Task: estimate the DFT (r2SCAN) result for Na2Ti4O9 [P21/m].
Answer: bulk elastic modulus 80 GPa

Task: estimate the DFT (r2SCAN) result for the (010) surface of Bi2Mg16Cd7Te23 [P1].
Answer: surface energy σ 0.28 J m⁻²

Q: What does r²SCAN+rVV10 give for Zn2GeO4 [P4122]?
A: The energy separation to the next conduction band at the CBM is 2.98 eV, the minimum splitting between the top two valence bands near the VBM is 0.00 eV, the hole effective mass in the lightest direction is 1.46 m0, the magnitude of the exchange splitting of the valence band edge is 0.00 eV and the vertical energy spacing from the valence band edge to the next band below is 0.01 eV.

Task: estimate the r²SCAN+rVV10 result for Sr2La2As3 [R-3m].
Answer: theoretical density 4.67 g/cm³, formation energy with respect to competing phases 60 meV atom⁻¹, E_coh 4.56 eV atom⁻¹ and total density of states (TDOS) at E_F 0.12 per eV per atom

In experiments on YScS3 (orthorhombic, Pna21), the density is 3.63 g/cm³ (single crystal, X-ray density).
Q: What does r²SCAN+rVV10 give for YScS3 [Pnma]?
A: The theoretical density is 3.63 g/cm³, the formation energy with respect to competing phases is 1 meV atom⁻¹ and the E_coh is 5.88 eV atom⁻¹.

As measured, Nb2O5 (monoclinic) has a density of 4.6 g/cm³. As measured, Nb2O5 (phase not stated) has a cohesive energy of 6.79 eV per atom.
Task: estimate the r²SCAN+rVV10 result for Nb2O5 [C2/m].
Answer: theoretical density 4.06 g/cm³, formation energy with respect to competing phases 139 meV atom⁻¹ and E_coh 6.76 eV atom⁻¹

Q: What does DFT (r2SCAN) give for TiInB [Cmcm]?
A: The theoretical density is 6.27 g/cm³, the formation energy with respect to competing phases is 158 meV atom⁻¹, the E_coh is 4.96 eV atom⁻¹ and the total density of states (TDOS) at E_F is 0.35 per eV per atom.

Task: estimate the DFT (r2SCAN) result for Cu11Mg2BeInSn5Te20 [I-4].
Answer: bulk elastic modulus 50 GPa

Task: estimate the DFT (r2SCAN) result for Fe2Rh3Zn [P-3m1].
Answer: magnetization M 1.51 Bohr magnetons per atom

Task: estimate the DFT (r2SCAN) result for BaSrZr2Nb2Ge2O2 [P4/nmm].
Answer: heat of formation -1.54 eV atom⁻¹

Task: estimate the DFT (r2SCAN) result for ScRe3N6 [Cm].
Answer: atomic volume 11.5 A^3/atom

Q: What does DFT (PBEsol) give for HfTiIr2Pt4 [I4/mmm]?
A: The heat of formation is -0.88 eV atom⁻¹.